First-principles data

CuZn2InSe4 (space group I-42m), neutral In vacancy, In-rich / r2SCAN meta-GGA / unrelaxed formation energy 3.82 eV
(001)-oriented LaRu2Al2B surface (space group P4/mmm), outermost layer half a layer of La, subsurface Al / r2SCAN meta-GGA / surface energy 1.54 J/m²
carbon (space group Fd-3m), N_C–P_C pair / HSE06 hybrid DFT / binding energy (positive if they attract) (N_C(+1) + P_C(+1) → N_C–P_C(+2)) -0.74 eV / binding energy (positive if they attract) (N_C(0) + P_C(+1) → N_C–P_C(+1)) 0.63 eV / binding energy (positive if they attract) (N_C(-1) + P_C(+1) → N_C–P_C(0)) 2.23 eV
K2CoCl4 (space group P21/c), (010) surface, ending in Cl over KCl, from the bulk band edges / HSE06 hybrid DFT / electron affinity 2.83 eV